DFT results

ordered In$_{0.75}$Ga$_{0.25}$P(1 0 0) slab (space group P$\bar{4}$3m), terminated by half a layer of In, with 2 P beneath, from the bulk band edges
functional: HSE
valence band maximum below the vacuum level: 5.03 eV

SrInF$_5$(1 1 $\bar{2}$) slab (space group C2/c), F-terminated, with F and F beneath, from the bulk band edges
functional: r²SCAN
valence band maximum below the vacuum level: 9.34 eV